According to rigid-ion Morse (force field), SnSi3O8 in Cmmm has an atomic volume of 9.2 Å^3/atom.